First-principles data

optB88-vdW gives monoclinic MgCd3SeTe3 in Pm a hole eff. mass (directional harmonic avg.) of 0.196 m_0. PBEsol predicts that orthorhombic YAgTe2 in P212121 has a hole eff. mass (directional harmonic avg.) of 0.396 m_0, a G_Hill of 21.42 GPa, a VRH-averaged elastic modulus E of 55.64 GPa, a Hill-averaged Poisson ratio of 0.299 and a polycrystalline P-wave velocity of 3.352 km s⁻¹. LDA predicts that orthorhombic Rb4Au4Se2TeS in Imm2 has a hole eff. mass (directional harmonic avg.) of 0.656 m_0. PBEsol gives monoclinic CsPdBr3 in C2/m a hole eff. mass (directional harmonic avg.) of 1.978 m_0, a G_Hill of 3.55 GPa, a VRH-averaged elastic modulus E of 9.39 GPa, a Hill-averaged Poisson ratio of 0.322 and a polycrystalline P-wave velocity of 1.746 km s⁻¹. LDA predicts that orthorhombic CdMg2Se2Te in Cmc21 has a hole eff. mass (directional harmonic avg.) of 0.369 m_0. LDA predicts that rhombohedral Ge3Si11 in R3m has a hole eff. mass (directional harmonic avg.) of 0.188 m_0. r²SCAN predicts that monoclinic SnZrGe2O7 in C2 has a hole eff. mass (directional harmonic avg.) of 1.978 m_0. HISS predicts that rhombohedral AuSbF6 in R-3 (remark: doubtful) has a hole eff. mass (directional harmonic avg.) of 3.586 m_0. PBEsol gives tetragonal Li2BaTiO4 in I-42m a hole eff. mass (directional harmonic avg.) of 1.279 m_0, a G_Hill of 32.73 GPa, a VRH-averaged elastic modulus E of 86.49 GPa, an elastic stiffness constant C11 of 141.6 GPa and an elastic stiffness constant C12 of 64.14 GPa. r²SCAN gives orthorhombic NH4At in Imm2 a hole eff. mass (directional harmonic avg.) of 1.442 m_0. LDA predicts that tetragonal PbCd4Se5 in I-4 (remark: doubtful) has a hole eff. mass (directional harmonic avg.) of 0.853 m_0. r²SCAN predicts that rhombohedral MgCdSn2O6 in R3 has a hole eff. mass (directional harmonic avg.) of 1.967 m_0.